First-principles data

When Sr2GaSn2 [C2/m] is calculated with r²SCAN, the reflectance at 450 nm is 56 %, the reflectance at 550 nm is 51 %, the reflectance at 633 nm is 48 % and the reflectance at 650 nm is 48 %.
We ran r²SCAN on BaSrMgWO₆ [F4̄3m] and found that its avg. Bader charge (Ba) is 1.59 e, its avg. Bader charge (Sr) is 1.66 e, its avg. Bader charge (Mg) is 1.77 e, its avg. Bader charge (W) is 3.11 e and its avg. Bader charge (O) is -1.35 e.
When stannite Cu2ZnGeSe4 [I-42m] is calculated with HSE06 + SOC, the hole effective mass along the heaviest direction is 0.73 mₑ, the hole density-of-states effective mass is 0.54 mₑ and the NV (300 K) is 9.8e+18 per cm³.
When Sr2Pt2Cd [Immm] is calculated with r²SCAN (remark: metallic, and in good metals electrons carry most of the heat), the electronic thermal conductivity κe at 300 K estimated using the Wiedemann-Franz law is 49 W/m·K, the Pugh's ratio B/G is 2.45, the longitudinal acoustic velocity is 3.43 km/s, the transverse wave speed cT is 1.77 km/s, the Debye sound velocity vD is 1.98 km/s, the Debye temperature θD is 202 K and the minimum lattice thermal conductivity is 0.45 W/m·K.
We ran r²SCAN + SOC on Cs₃PaTe₄ [Cmmm] and found that its bandgap (r2SCAN, SOC included) is 0.55 eV.
When Ba₈SrCa₃W₄O₂₄ [P1̄] is calculated with r²SCAN, the hole band mass in a direction inclined at 4° to [100] is 3.9 mₑ, the hole effective mass at 2° from the normal to the ac plane is 8.6 mₑ and the hole effective mass mh* at 9° from the (001) normal is 11 mₑ.
When LaAu₂O₄ [I4₁/a] is calculated with HSE, the calculated band gap is 1.9 eV.
When Mn₄GeSe₈ [R3̄m] is calculated with HSE, the calculated band gap is 0.0 eV.